Computed values

Calculations on Mn substituting for Al at the Σ9 (221)[1-10] symmetric tilt grain boundary in CsCl-type NiAl (1.35 solute atoms per nm²) with r2SCAN meta-GGA (remark: a lower structure may exist) yield a minimum Mn–Ni separation of 2.46 Å, a minimum Mn–Al separation of 2.64 Å, a net Bader charge of the Mn solute atom of 0.53 e, an increase in normal expansion over the pure, solute-free grain boundary of -0.02 Å and a moment on the Mn solute atom of 3.68 μ_B.